Relaxed structures from a DFT study of Ta on W's site next to a vacancy of Se in WSe2 (P63/mmc); 2H polytype, at the measured lattice

They can include metastable forms, forms that only their symmetry keeps from distorting, and reference structures, such as a clean host or a free molecule. Many lattices were held, and may come from another functional. Learned potentials proposed many of the starting structures, and made any amorphous part.

A supercell with the defect (79 Se, 1 Ta and 39 W atoms, charge -1), relaxed in r2SCAN:
119
Lattice="6.564 -11.3692 0 3.282 0 12.96 -11.487 -8.5269 0" pbc="T T T"
Se -3.283 -18.947 1.569
Se -4.924 -16.106 1.573
Se -1.642 -16.106 1.571
Se -6.565 -13.265 1.572
Se -3.283 -13.265 1.57
Se 0 -13.265 1.573
Se 3.28 -13.265 1.576
Se -8.205 -10.423 1.568
Se -4.924 -10.422 1.569
Se -1.641 -10.422 1.571
Se 1.642 -10.422 1.574
Se 4.922 -10.419 1.577
Se -6.565 -7.58 1.569
Se -3.282 -7.579 1.571
Se 0 -7.579 1.573
Se 3.282 -7.579 1.575
Se -4.923 -4.737 1.572
Se -1.641 -4.738 1.574
Se 1.64 -4.738 1.573
Se -0.001 -1.898 1.574
W -4.922 -18.002 3.244
W -1.642 -18.003 3.24
W -6.564 -15.159 3.244
W -3.282 -15.159 3.242
W -0.001 -15.16 3.242
W -8.206 -12.315 3.242
W -4.924 -12.316 3.241
W -1.642 -12.317 3.24
W 1.641 -12.316 3.244
W 4.925 -12.317 3.244
W -9.846 -9.475 3.236
W -6.566 -9.475 3.239
W -3.283 -9.474 3.24
W 0 -9.474 3.242
W 3.282 -9.474 3.246
W -4.924 -6.633 3.24
W -1.641 -6.632 3.243
W 1.641 -6.631 3.244
W -3.282 -3.791 3.244
W 0.001 -3.79 3.245
Se -3.281 -18.956 4.911
Se -4.922 -16.109 4.913
Se -1.642 -16.109 4.911
Se -6.565 -13.262 4.912
Se -3.282 -13.263 4.909
Se -0.001 -13.265 4.911
Se 3.284 -13.264 4.913
Se -8.21 -10.419 4.91
Se -4.926 -10.421 4.909
Se -1.643 -10.421 4.909
Se 1.64 -10.422 4.913
Se 4.926 -10.423 4.915
Se -6.566 -7.581 4.91
Se -3.284 -7.58 4.91
Se 0 -7.579 4.913
Se 3.283 -7.579 4.915
Se -4.924 -4.739 4.911
Se -1.64 -4.736 4.914
Se 1.643 -4.735 4.915
Se 0.006 -1.892 4.913
Se -3.28 -15.173 8.025
Se -0.003 -15.178 8.029
Se 3.292 -15.159 8.035
Se -4.932 -12.311 8.026
Se -1.637 -12.316 8.023
Se 1.659 -12.318 8.031
Se -3.296 -9.47 8.03
Se 0.011 -9.468 8.035
Se 3.311 -9.479 8.047
Se -4.942 -6.647 8.047
Se -1.633 -6.623 8.037
Se 1.654 -6.607 8.048
Se 4.926 -6.632 8.033
Se -1.679 -18.089 8.064
Se 4.99 -12.308 8.05
Se 6.631 -9.564 8.073
Se -6.655 -9.468 8.064
Se 0.044 -3.742 8.051
Se 3.241 -3.693 8.073
W -1.646 -16.123 9.698
W 1.643 -16.11 9.7
W -3.28 -13.266 9.688
W 0.004 -13.269 9.691
W 3.293 -13.268 9.701
W -4.936 -10.421 9.699
W -1.642 -10.42 9.693
W 1.652 -10.424 9.702
W 4.952 -10.425 9.727
W -6.58 -7.592 9.732
W -3.28 -7.581 9.701
W 0.008 -7.571 9.704
W 3.291 -7.577 9.705
W 6.578 -7.591 9.699
W -1.635 -4.731 9.705
W 1.656 -4.715 9.728
W 4.923 -4.724 9.7
W 8.234 -10.536 9.781
Ta 0.109 -1.835 9.768
W 3.2 -1.818 9.782
Se -1.655 -18.001 11.397
Se -3.278 -15.158 11.359
Se -0.003 -15.162 11.362
Se 3.287 -15.158 11.366
Se -4.917 -12.318 11.359
Se -1.637 -12.318 11.357
Se 1.645 -12.323 11.364
Se 4.924 -12.323 11.405
Se -6.568 -9.491 11.398
Se -3.283 -9.478 11.364
Se 0.003 -9.475 11.364
Se 3.291 -9.473 11.375
Se 6.599 -9.478 11.386
Se -4.917 -6.631 11.377
Se -1.638 -6.629 11.37
Se 1.652 -6.629 11.377
Se 4.937 -6.627 11.364
Se -0.002 -3.789 11.406
Se 3.299 -3.762 11.388
Se 1.668 -0.934 11.553
